Computed values

With transition-state theory on ωB97M-V//r2SCAN+rVV10, we obtain for the reaction [C6H6N]* + Ru(tmm)(CO)3 → [C6H6N]Ru(tmm)(CO)2* + CO (Ru(tmm)(CO)3 = tricarbonyl(trimethylenemethane)ruthenium) at a full inhibitor layer of aniline (bound by aniline + OH* → C6H6N* + H2O; 3.9 per nm²) on a-Ta2O5 with a surface OH coverage of 4.7 per nm² (1.27 nm² cell, gas at 10 Pa) (remark: not checked against measurements; one patch of a glass that a learned potential made; the slab has a lower form; with estimated vibrations) an Arrhenius activation energy referenced to the adsorbed state at 250 °C of 2.05 eV, a log10(k/s⁻¹) from the adsorbed state at 250 °C of -7.0, a log kb (base 10, backward reaction, s⁻¹) at 250 °C of 12.4 and a lg of the reactive collision probability at the surface at 250 °C of -19.6.